Computed values

Q: What does r²SCAN give for an interstitial Sr atom in amorphous hydrogenated silicon carbonitride, a-SiCN:H, containing 39 at.% H (charge state 0, averaged over the lowest-energy site in each cell) (remark: the glass is a bond-switching model)?
A: The Bader charge of Sr is 1.58 e and the total spin moment of the cell is 0 μB.

Task: estimate the r2SCAN+rVV10 result for lone strontium atom on a free-standing one-layer 1T-SnS2 membrane with one missing S atom in the top face (as adsorbed, bottom-side approach).
Answer: Bader charge of Sr 1.57 e, site-projected moment of Sr (Hirshfeld scheme) 0.00 μB, total spin moment of the cell 0 μB and minimum Sr–S separation 2.71 Å